Computed values

We ran PET-OMAD-S (machine-learned potential) on Hf3TiC2S2 (P-3m1) (+1.2% biaxial strain in the (0001) plane) and found that its elastic strain energy is 4.189 meV per atom and its mean biaxial stress (tension positive) is 3.958 GPa.